When apatite-type Ba5Os3O15Cl is calculated with DFT-r2SCAN, the mean atoms-in-molecules (AIM) basin volume for Ba is 23.8 Å³, the mean atoms-in-molecules (AIM) basin volume for Os is 11.5 Å³, the mean atoms-in-molecules (AIM) basin volume for Cl is 34.1 Å³ and the mean atoms-in-molecules (AIM) basin volume for O is 14.7 Å³.